Calculated properties

Q: What does rev-vdW-DF2 give for CO adsorbed on Si-terminated tetragonal MoSi2(112) precovered with 15.7 Si per nm² (1.65 nm² cell) (remark: the surface itself rearranges; the layer rearranges into a lower form than its reference; the search may have missed a lower arrangement of the layer; the layer is metastable)?
A: The d_min(C–Si), adsorbate C to surface Si is 1.86 Å and the C-O bond length of the adsorbed species is 1.15 Å.